Computed values

SnHgNa2SSe3 (Cm, No. 8) / GGA-PBEsol (remark: doubtful) / static relative permittivity 10.9
In2ScYN4 (C2/m, No. 12), biaxially strained by -1.2% in the (001) plane / r²SCAN / static relative permittivity 44.6